formula; space group; system; method; DOS within ~0.4 eV of EF [states/eV per atom]
TiCoNi2Si2; P21/m; -; HSE06; 0.400
Nb3MoN4; P-6m2; -; r²SCAN+SOC; 0.319
tetragonal Sr4Mg3Al; P4/mmm; neutral point defect V_{Mg} (8-fold site), calculated in a cell of 32 atoms; MS-B86bl; 0.755
monoclinic BaSr2Zn; C2/m; point defect Cd_{Zn}, substituted fraction x = 1/8; HSE06; 0.874